{"compound": "a-HfO2 (6.7 OH/nm²)", "system": "reaction HfCl4 → HfCl3* + Cl* at a full inhibitor layer of pinacolborane (bound by HBpin + H* → BC6H12O2* + H2; 3.3 per nm²), less one molecule per cell,, A = 1.19 nm², P = 10 Pa", "method": "transition-state theory on optB88-vdW//r2SCAN+rVV10", "remark": "not checked against measurements; from a constrained structure, not a true saddle; one patch of a glass that a learned potential made; the product can fall back, so it assumes a further step that takes 1 s; the top may be a constrained point on the way into the layer; with estimated vibrations", "log10 of the site-normalized net reaction rate in s⁻¹ at 150 °C, with competing channels neglected": -0.6, "log10 of the site-normalized net reaction rate in s⁻¹ at 250 °C, with competing channels neglected": -3.1, "log10 of the site-normalized net reaction rate in s⁻¹ at 350 °C, with competing channels neglected": -4.7}
{"compound": "bare Cu(110) slab", "system": "tricarbonyl(trimethylenemethane)ruthenium adsorbed, A = 1.08 nm² per cell", "method": "RPBE//r2SCAN+rVV10", "remark": "not checked against measurements; the adsorbed molecule has a nearly broken bond", "non-dissociative adsorption energy (negative if bound) [eV]": -0.08}